Calculated properties

thermal ALD cycle Pt(CH2CHCH2)2 / purge / CH3OH / purge for Pt on Pt(111), doses: 10 Pa for 2 s then 100 Pa for 10 s, with 5 s purges | a mean-field microkinetic model on r2SCAN+rVV10//rev-vdW-DF2 (worse than guessing on published processes) (remark: this model missed its lab check; the precursor already loosens a ligand as it lands; the model has no sink for the precursor's carbon, so any that stays limits growth; no growth of Pt, with solid C favoured; that may be false, as this functional puts deposition too far uphill; a gap in growth may be false, as a full layer can jam in the model) | net Pt deposition per ALD cycle at 300 °C 0.00 atoms/nm²
thermal ALD of PtSi on Si-terminated PtSi(011) (axes b < a < c) from Pt(CH3)2(CO)2, then Si3H8, doses: 10 Pa for 2 s then 100 Pa for 10 s, with 5 s purges | a mean-field microkinetic model on r2SCAN+rVV10//rev-vdW-DF2 (worse than guessing on published processes) (remark: this model missed its lab check; growth from the precursor alone may be false; the model has no sink for the precursor's carbon, so any that stays limits growth; saturation is unsure, as dense layers rebuild the surface; no growth of PtSi; that may be false, as this functional puts deposition too far uphill) | net Pt deposition per ALD cycle at 100 °C 0.00 atoms/nm² | net Si deposition per ALD cycle at 100 °C 0.00 atoms/nm²